Computed values

Task: estimate the DFT-r2SCAN result for an In atom (bonded to 6 O; 3.87 Å from the defect) at interstitial H (charge +1; as a hydroxyl; nearest metals Ga at 2.5 Å, Zn at 2.6 Å, Zn at 2.7 Å, In at 2.7 Å and Zn at 3.1 Å) in a-InGaZnO$_4$ (remark: not checked against measurements; a learned potential made the glass; without the cell's charged background, about 0.2 eV higher per unit of positive charge; with the core hole its sign may differ).
Answer: initial-state In 1s binding energy relative to the average for indium in the defect-free film 0.36 eV and initial-state indium 1s core-electron binding energy minus that of the same atom without the defect 0.00 eV